[r²SCAN+rVV10] orthorhombic RuSe2 (space group Pnnm): heat of formation = -0.53 eV per atom [measured: RuSe2 (Pa-3): formation enthalpy -38.6 kcal/mol (298 K)]
[DFT (r2SCAN)] orthorhombic ThFe2B2 (space group Cmmm): net magnetic moment μ = 0.00 μ_B/atom
[DFT (r2SCAN)] monoclinic TiSeF8 (space group P2_1/c): heat of formation = -2.72 eV per atom
[r²SCAN+rVV10] cuprite-type Au2O, treated as non-magnetic: volume per atom = 17.3 Å³ per atom
[DFT (r2SCAN)] tetragonal MnCoNi2Al2 (space group P4/mmm): G-modulus = 85 GPa, Young's modulus = 217 GPa
[r²SCAN+rVV10] LaMg3InAs4 (space group P3m1): heat of formation = -0.90 eV per atom
[DFT (r2SCAN)] tetragonal Ga2C (space group I-4m2): net magnetic moment μ = 0.00 μ_B/atom
[r²SCAN+rVV10] orthorhombic CoSiTe4 (space group Cmcm): heat of formation = -0.03 eV per atom